DFT results

[PBEsol on rescaled r2SCAN geometries] W in Pm3̄n, chlorine in an interstitial position (Clᵢ), lowest-energy site, Cl coordinated by 5 W, relative to gas-phase Cl₂ (remark: not checked against measurements): solution energy E_sol excluding zero-point energy = 5.69 eV, ΔE_sol (with r2SCAN ZPE correction) = 5.75 eV
[PBEsol on r2SCAN geometries] an extra Ag atom in organosilicate glass (SiCOH) with CH2 as a quarter of its bridges, charge -1, Fermi level at mid-gap, mean over cells' lowest sites (remark: not checked against measurements; the glass is a bond-switching model): solution energy referenced to bulk Ag = 3.22 eV, formation energy with μ_Ag set to the energy of an isolated Ag atom = 0.13 eV
[rev-vdW-DF2 on r2SCAN+rVV10 geometries] glassy Ta₃N₅, one N2 molecule, energetically preferred site in one glass model, centered 2.54 Å from the nearest atom of the unperturbed network, closest approach N–Ta at 2.33 Å (remark: not checked against measurements; a learned potential made the glass; bonds of the glass change; for the intact gas, which may also react with the glass): ΔE_sol (free gas → dissolved state, negative if exothermic) = 0.80 eV
[RPBE on r2SCAN geometries] Os in P6₃/mmc, substitutional magnesium impurity (Mg_Os) (remark: not checked against measurements): solution energy of Mg relative to bulk Mg = 1.11 eV
[PBEsol on rescaled r2SCAN geometries] Ta₂AlC in P6₃/mmc, one F atom captured by the Ta monovacancy, F neighboring 3 Al and 1 Ta, vacancy creation included, reference states: F₂(g) for added F, elemental tantalum for removed Ta (remark: not checked against measurements): solution energy E_sol excluding zero-point energy = 0.59 eV, ΔE_sol (with r2SCAN ZPE correction) = 0.60 eV
[PBEsol on rescaled r2SCAN geometries] IrO2 in P42/mnm, P trapped at a vacancy of O, P next to 3 Ir and 1 O, including the vacancy's formation, P taken from PH3 with release of H2, removed O referred to the pure element (remark: not checked against measurements): solution energy E_sol excluding zero-point energy = 2.74 eV, ΔE_sol (with r2SCAN ZPE correction) = 2.60 eV
[PBEsol on rescaled r2SCAN geometries] Ta₅N₆ in P6₃/mcm, fluorine in an interstitial position (Fᵢ), most favorable position, F surrounded by 6 N and 2 Ta atoms, with respect to F in gaseous F₂ (remark: not checked against measurements; the real crystal is probably full of vacancies, unlike this ideal one): solution energy E_sol excluding zero-point energy = 0.18 eV, ΔE_sol (with r2SCAN ZPE correction) = 0.22 eV
[PBEsol on r2SCAN geometries] Re in P63/mmc, Li on Re's site (remark: not checked against measurements): solution energy of Li relative to bulk Li = 1.63 eV
[r²SCAN] single extra Mo atom in B- and P-containing silicate glass (BPSG) with 3 B and 2 P per 14 Si, charge state 0, averaged over the lowest-energy site in each cell (remark: not checked against measurements; the glass is a bond-switching model): solution energy referenced to bulk Mo = 2.75 eV, formation energy with μ_Mo set to the energy of an isolated Mo atom = -2.86 eV
[r²SCAN] Mo3Al in Pm-3n, Sb on Al's site, rich limits set by the pure elements or spontaneous vacancies, ignoring other compounds (remark: not checked against measurements): dissolution energy of Sb from bulk Sb (Mo-rich) = 0.22 eV, dissolution energy of Sb from bulk Sb (Al-rich) = 1.24 eV
[optB86b-vdW on r2SCAN geometries] orthorhombic TiSi₂ (titanium disilicide) in Cmcm, No. 63, K incorporated on the Ti sublattice, Δμi ≤ 0 and vacancy E_f ≥ 0 as the only bounds on the rich limits, no limits from other compounds (remark: not checked against measurements): dissolution energy of K from bulk K (Ti-rich) = 5.68 eV, dissolution energy of K from bulk K (Si-rich) = 3.98 eV
[PBEsol on r2SCAN geometries] IrAl in Pm3̄m, chromium on the iridium site (Cr_Ir) (remark: not checked against measurements): defect formation energy of dissolved Cr, chemical potentials fixed by bulk Cr and bulk Ir = 1.42 eV